Task: estimate the PBEsol on HSE06 geometries result for the (C_P + C_P) complex in zinc-blende indium(III) phosphide (charge +1, spin 1/2, about Cs symmetry, nucleus: P with 4 In at 2.54 to 2.61 Å, 4.88 Å from the atom with the most spin, mean of 2 alike) (remark: this charge is never the stable one; the isotropic part lacks core polarization; in a test radical the isotropic part was over 25% off the all-electron value).
Answer: ³¹P Fermi contact hyperfine constant 89.0 MHz and anisotropic part of the ³¹P hyperfine tensor, (A∥ − a_iso)/2 8.58 MHz

Q: What does r²SCAN on HSE06 geometries give for the (V_Ga + S_P) complex in zinc-blende gallium(III) phosphide (space group F-43m) (charge -1, spin 1/2, about Cs symmetry, nucleus: P with 3 Ga at 2.33 to 2.37 Å, with the most spin, mean of 2 alike) (remark: the isotropic part lacks core polarization)?
A: The ³¹P Fermi contact hyperfine constant is 485 MHz and the anisotropic part of the ³¹P hyperfine tensor, (A∥ − a_iso)/2 is 105 MHz.